Calculated properties

β-Sn3N4 (space group P63/m) was studied in LDA, where its mh* (harmonic average over directions) equals 3.299 m0. Ge2P2Te5 (space group P-3m1) was studied in rVV10, where its atomic volume equals 27.7 Å^3/atom. MgPb₄S₅ (space group R3̄m) (pressurized to 2 GPa) was studied in HSE06, where its computed energy gap equals 0.62 eV. Within HSE06, As₄B₅In₂P₃ (space group R3m) (remark: doubtful: this method may have relaxed the cell to another structure than the given one) is found to have a N(E) within ~0.4 eV of EF of 0.122 states/eV per atom. PtMnS4 (space group P2/m) was studied in r²SCAN+rVV10 (remark: not the ground state), where its formation enthalpy equals -0.68 eV per atom. Nb₃Pd₂ (space group I4/mmm) (+3% (001) biaxial strain) was studied in TPSS, where its N(E) within ~0.2 eV of EF equals 0.895 states/eV per atom. Within LDA, Ti2GaP (space group R-3m) (remark: doubtful: it includes the strain energy of another functional's geometry) is found to have a formation enthalpy of -0.80 eV per atom. Within PBEsol, BeF₆NaRb₂ (space group Fm3̄m) is found to have a formation enthalpy of -2.56 eV per atom. W2IrRu (space group Cmmm) was studied in PET-MAD-S 1.6 (machine-learned potential), where its bulk modulus equals 272 GPa. Al₅As₂NP₂ (space group R3m) was studied in PET-OMat-S (machine-learned potential), where its softest optical mode frequency at q = 0 (negative if unstable) equals 53.05 cm⁻¹. C11b AlCr₂ (space group I4/mmm) (under uniaxial strain of +2% in the [100] direction, other dimensions fixed) was studied in r2SCAN, where its N(E) within ~0.2 eV of EF equals 0.796 states/eV per atom, its mean Fermi velocity ⟨vF⟩ equals 2.939 10⁵ m/s, its strain energy equals 5.545 meV atom⁻¹ and its axial stress under uniaxial loading (tensile positive) equals 6.992 GPa. Within HSE06, Mg₃PbSeTe₃ (space group Pmm2) is found to have a computed energy gap of 1.90 eV. CuGa₂V (space group P4/mmm) was studied in PBEsol, where its electron-phonon resistivity at 300 K equals 8.8 μΩ cm. BaCuAs (space group P-6m2) was studied in PET-OMAD-S (machine-learned potential), where its softest optical mode frequency at q = 0 (negative if unstable) equals 97.64 cm⁻¹. Within r2SCAN, hexagonal-diamond germanium (space group P6₃/mmc) (+0.8% (0001) biaxial strain) is found to have a strain energy of 1.304 meV atom⁻¹ and a mean in-plane stress σ∥ (positive = tensile) of 1.342 GPa. Within BLYP, Cr₃Ir₂PtZr₆ (space group Cmmm) (remark: doubtful: it includes the strain energy of another functional's geometry) is found to have a formation enthalpy of -0.46 eV per atom.